Crystal  Case  Method  Remark  In 3d core-level binding energy shift relative to the In average in the defect-free film [eV]
amorphous indium gallium oxide with an atomic In:Ga ratio of 1:1  In atom (with a share of the trapped electrons; neighbours O at 2.15, 2.18, 2.23 and 2.27 Å; nearest metal In at 2.77 Å; 3.96 Å from the defect) at interstitial H (charge -1; as a hydroxyl; nearest metals Ga at 2.4 Å, In at 2.5 Å, In at 2.6 Å, Ga at 2.6 Å and Ga at 2.8 Å)  LAK ΔSCF on r2SCAN geometries  not checked against measurements; a learned potential made the glass; it may ionize in a larger cell; metals trap two of the electrons, and in HSE06 such forms are almost never as stable as charge +1; includes a lasting rearrangement of the glass; without the cell's charged background, about 0.2 eV higher per unit of positive charge  -0.57